Crystal  Symmetry  System  Functional  Remark  Result
MgIrY  Imma, No. 74  -  SevenNet-0 (machine-learned potential)  -  volume per atom 20.2 Å^3/atom
GeSb₂Se₄  -  two-dimensional crystal, 180°-twisted bilayer, Se-on-Ge stacking  DFT (LDA)  doubtful  workfunction 5.73 eV
PbBr₂  -  two-dimensional crystal, parallel bilayer, Br-on-Br stacking  rev-vdW-DF2  -  calculated lowest direct bandgap 2.855 eV
FePdNi2  P4/mmm  -  MACE-MPA-0 (machine-learned potential)  -  volume per atom 12.5 Å^3/atom
In2AlGaSSe3  P3m1  1 + 1 superlattice  PET-OMat-S+D3(BJ) (machine-learned potential)  -  ΔEf -0.54 eV/atom
Ta2NbCrP4  Pmm2  1 + 1 superlattice  DFT-PBE  -  volume per atom 15.1 Å^3/atom
Ag₂ScLaO₄  P2/m, No. 10  superlattice with 1/1 periodicity  DFT (r2SCAN)  -  average distance between La and its 6 nearest neighbours 2.398 angstrom; average distance between Sc and its 6 nearest neighbours 2.168 angstrom
MoNbSSeTe₂  P3m1, No. 156  superlattice with 2/2 periodicity  DFT (LDA)  -  net magnetization 0.00 μ_B/atom
GaInPSb  P3m1, No. 156  -  LAK  -  DOS near EF (about ±0.4 eV) 0.123 states/eV per atom
Mo₄WTa  Cmme, No. 67  superlattice with 2/2 periodicity  PET-MAD-S 1.6 (machine-learned potential)  -  ΔEf -0.04 eV/atom
Ge2SbBiSe5  -  sheet, two layers, parallel, Se over Se  hybrid DFT (HSE06)  -  electron affinity (EA) 4.63 eV
Zr₃Hf₃C₂N₂  R32, No. 155  superlattice with 1/1 periodicity  DFT-PBEsol  -  ρ_calc 10.03 g/cm3; mean nearest-neighbour (NN) spacing 2.259 angstrom; lattice parameter a 5.612 angstrom; unit-cell parameter c 15.69 angstrom; average distance between Zr and its 4 nearest neighbours 2.292 angstrom; average distance between Hf and its 4 nearest neighbours 2.257 angstrom
Ga2SeS  -  sheet, two layers, parallel, S over Se  r2SCAN+rVV10  doubtful  VBM depth below vacuum 5.85 eV
AgCuNiSn  Pm  4 + 4 superlattice  DFT-PBEsol  -  calculated bandgap energy 0.00 eV
SnGeSi₄  I-4m2, No. 119  superlattice with 1/1 periodicity  PET-OMat-S (machine-learned potential)  -  bulk modulus K 70 GPa
MoTe₂  -  two-dimensional crystal  PBE+D3(BJ)  -  electron affinity (EA) 3.64 eV
WSeTe  -  two-dimensional crystal, 180°-twisted bilayer, Te-on-W stacking  HSE06@PBE  -  calculated lowest direct bandgap 1.560 eV
Ta2HfNbV2C4  Pc  2 + 2 superlattice  MACE-MPA-0 (machine-learned potential)  -  volume per atom 12.3 Å^3/atom
SnS2  -  sheet  DFT-PBE  -  VBM depth below vacuum 6.76 eV
ordered AlSe₀.₅S₀.₅  -  two-dimensional crystal, two monolayers in the same orientation, selenium above aluminum  PBE+D3(BJ)  doubtful  electron affinity (EA) 4.14 eV
Mo₂TeSSe₂  R3m, No. 160  superlattice with 1/1 periodicity  optB88-vdW  -  modulus of rigidity (Hill average) 29.12 GPa; E_Hill 72.52 GPa; C11 161.0 GPa; C12 42.61 GPa; C13 14.74 GPa; C33 46.28 GPa
TiHfSe₂TeS  P3m1, No. 156  superlattice with 1/1 periodicity  DFT (LDA)  doubtful: it includes the strain energy of another functional's geometry  ΔEf -1.21 eV/atom
Al₃InAs₂P₂  Amm2, No. 38  superlattice with 1/1 periodicity  DFT (r2SCAN)  -  volume per atom 22.9 Å^3/atom
Fe₂CaSrO₄  P4/mmm, No. 123  superlattice with 2/2 periodicity  DFT-PBEsol  -  DOS near EF (about ±0.4 eV) 0.448 states/eV per atom; spin polarisation in the vicinity of the Fermi level -57.63 %; largest local spin magnetic moment μ_spin 2.740 μB
RhNiPt₃CoFe₂  Pm, No. 6  superlattice with 2/2 periodicity  SevenNet-0 (machine-learned potential)  -  ΔEf -0.10 eV/atom
NbHfCN  R3m, No. 160  superlattice with 2/2 periodicity  SCAN  -  DOS near EF (about ±0.4 eV) 0.305 states/eV per atom
PrSbTe  P4/nmm, No. 129  -  DFT-PBEsol  -  DOS near EF (about ±0.4 eV) 2.123 states/eV per atom; spin polarisation in the vicinity of the Fermi level 88.12 %; largest local spin magnetic moment μ_spin 1.880 μB
CuNiCo  Imm2, No. 44  -  DFT-PBE  -  DOS near EF (about ±0.4 eV) 1.130 states/eV per atom; spin polarisation in the vicinity of the Fermi level -70.62 %; largest local spin magnetic moment μ_spin 1.683 μB
ScSbSe₂Te  -  two-dimensional crystal, two monolayers in the same orientation, tellurium above selenium  revTPSS  doubtful  electron affinity (EA) 3.94 eV
Mg₄SSe₂Te  I-42m, No. 121  -  MACE-MPA-0 (machine-learned potential)  -  bulk modulus K 47 GPa
BiAlGaSb  P3m1, No. 156  superlattice with 1/1 periodicity  DFT-PBEsol  -  ΔEf 0.01 eV/atom
CuAu-ordered Ga₀.₅Al₀.₅As  -  -  DFT-PBEsol  -  ρ_calc 4.485 g/cm3; mean nearest-neighbour (NN) spacing 2.456 angstrom; lattice parameter a 4.013 angstrom; unit-cell parameter c 5.667 angstrom; average distance between As and its 4 nearest neighbours 2.456 angstrom